Calculated properties

Formula & System & Theory & Remark & C_Q(⁶⁷Zn) [MHz] \\
\hline
InGaZnO$_4$ in a low-density amorphous state at 5.53 g/cm³ & Zn atom (bonded to 4 O; 3.64 Å from the defect) at an O vacancy (charge 0; the missing O was bonded to 3 In; nearest metals In at 1.8 Å, In at 2.3 Å, In at 2.3 Å, Ga at 3.6 Å and Zn at 3.6 Å) & LAK on r²SCAN geometries & such values missed their lab check; a learned potential made the glass; the sign means little, as η is near 1 & -33.3 \\